At the DFT (r2SCAN) level, Sc2FeCo3 (R-3m) shows a density of states within about 0.4 eV of the Fermi level of 0.693 states/eV per atom, a spin polarisation near the Fermi level of -43.69 % and a largest spin moment on one atom of 2.601 μB.
According to hybrid DFT (HSE06), a gallium-for-hafnium substitution in rock-salt HfC (Fm-3m) (1 of 16 replaced) has a density of states within about 0.4 eV of the Fermi level of 0.163 states/eV per atom.